Computed values

borophosphosilicate glass with three B and two P to 14 Si (modelled as Si28B6P4O75), reaction P-O + HCl → P-Cl + H-O of one molecule with one P-O bond, at one 1.57 Å bond picked for a low transition state, with the attacked P bonded to 4 O, and the leaving O to 1 P and 1 Si at an angle of 151° to the bond, in the product; r2SCAN+rVV10 (remark: the glass is a bond-switching model); leaving-group distance d(P–O_lg) at the attacked P 3.09 angstrom; P–Cl distance (attacked atom to the molecule's Cl) 1.98 angstrom; distance between the Cl of the molecule and the transferred H 4.31 angstrom; d(O_leaving–H_transferred) 0.98 angstrom